formula  theory  remark  reaction enthalpy for bond cleavage at 298 K [kJ mol⁻¹]
gas-phase reaction WCl5(OMe) → WCl5 + OMe  ωB97M(2)//PBE0-D3(BJ)  not checked against measurements; spin-orbit coupling is treated only roughly  278.1